Simulation summary

Formula  Symmetry  Method  Result
triclinic C11H12Cl3N2O2PS  P-1  r²SCAN+rVV10  mean Bader charge (Cl) -0.20 e
tetragonal Sr2Ni3PdGe4  P-4m2  r2SCAN  mean Bader charge (Sr) 1.37 e; mean Bader charge (Ni) -0.37 e; mean Bader charge (Pd) -0.64 e; mean Bader charge (Ge) -0.25 e
monoclinic Ca3PtAu  P21/c  r2SCAN  mean Bader charge (Ca) 1.32 e; mean Bader charge (Pt) -2.06 e; mean Bader charge (Au) -1.91 e
La3As2Te  P-3m1  r²SCAN+rVV10  mean Bader charge (La) 1.61 e; mean Bader charge (As) -1.76 e; mean Bader charge (Te) -1.32 e
monoclinic Ta3SCl7  Cm  r²SCAN+rVV10  mean Bader charge (Ta) 1.74 e; mean Bader charge (S) -0.88 e; mean Bader charge (Cl) -0.62 e
hexagonal La3BeCrS7  P63  r2SCAN  mean Bader charge (La) 1.95 e; mean Bader charge (Be) 1.68 e; mean Bader charge (Cr) 1.37 e; mean Bader charge (S) -1.27 e
triclinic CaTh(PO4)2  P-1  r2SCAN  mean Bader charge (Ca) 1.68 e; mean Bader charge (Th) 2.94 e; mean Bader charge (P) 3.88 e; mean Bader charge (O) -1.55 e
monoclinic Ni3Bi2Te2  C2/m  r²SCAN+rVV10  mean Bader charge (Ni) -0.12 e; mean Bader charge (Bi) 0.42 e; mean Bader charge (Te) -0.25 e